Simulation summary

crystal	symmetry	theory	ΔH_mix relative to KBr3 (R-3m) and KCl3 (R-3m) [meV/atom]
KBr2Cl	R-3m	PET-OMAD-S (machine-learned potential)	59.18